Calculated properties

SrTiC in P4/nmm, no. 129
functional: r2SCAN meta-GGA
remark: the magnetic order is undecided
net magnetic moment: 0.05 μB per atom

Ge2Te in Cmcm, no. 63
functional: r²SCAN+rVV10
net magnetic moment: 0.00 μB per atom

Ru3Si in Pmma, no. 51
functional: r2SCAN meta-GGA
net magnetic moment: 0.00 μB per atom

Zr2Nb4Mn12Ga9C9 in C2/m
functional: r2SCAN meta-GGA
net magnetic moment: 0.00 μB per atom

MgVO2 in I41/amd
functional: r2SCAN meta-GGA
net magnetic moment: 0.00 μB per atom

CaMoO3 in Pnma
functional: HSE06 hybrid DFT
net magnetic moment: 0.00 μB per atom

MnInO(AsO4) in P1, no. 1
functional: r²SCAN+U+rVV10
net magnetic moment: 0.00 μB per atom

Ba7Ru3Nb4O21 in R3, no. 146
functional: r2SCAN meta-GGA
remark: the magnetic order is undecided
net magnetic moment: 0.06 μB per atom

Mg3(BO3)(CO3)(OH) in P-1, no. 2
functional: HSE06 hybrid DFT
net magnetic moment: 0.00 μB per atom

CrNbRuSe6 in P-1
functional: r²SCAN+rVV10
remark: the magnetic order is undecided
net magnetic moment: 0.00 μB per atom

MgZnBeS3 in Pmn21, no. 31
functional: r²SCAN+rVV10
net magnetic moment: 0.00 μB per atom

TeSO in P-1, no. 2
functional: r²SCAN+rVV10
net magnetic moment: 0.00 μB per atom

Y3CuAs2O2 in C2/m, no. 12
functional: r²SCAN+rVV10
net magnetic moment: 0.00 μB per atom

ScGaN2 in Pnma
functional: r2SCAN meta-GGA
net magnetic moment: 0.00 μB per atom

BaSbF5 in Pbcm, no. 57
functional: r²SCAN+rVV10
net magnetic moment: 0.00 μB per atom

Na3Sc2TiSe6 in P-3m1, no. 164
functional: r2SCAN meta-GGA
remark: the magnetic order is undecided
net magnetic moment: 0.08 μB per atom

Mo3Mn in P4/mmm
functional: r2SCAN meta-GGA
net magnetic moment: 0.47 μB per atom

Cu2CdGeSe2S2 in C2, no. 5
functional: r2SCAN meta-GGA
net magnetic moment: 0.00 μB per atom

Ru3As2 in P2/m
functional: r²SCAN+rVV10
net magnetic moment: 0.00 μB per atom

BaCu4N2 in C2/m
functional: r2SCAN meta-GGA
net magnetic moment: 0.00 μB per atom

RuVO5 in Pbcm
functional: r²SCAN+rVV10
net magnetic moment: 0.00 μB per atom

CoNiPd2 in P4/mmm, no. 123
functional: r2SCAN meta-GGA
net magnetic moment: 0.89 μB per atom

Zn2O in R-3m, no. 166
functional: r2SCAN meta-GGA
net magnetic moment: 0.00 μB per atom

NbMoMn3P5 in P63mc
functional: r²SCAN+rVV10
remark: the magnetic order is undecided
net magnetic moment: 0.27 μB per atom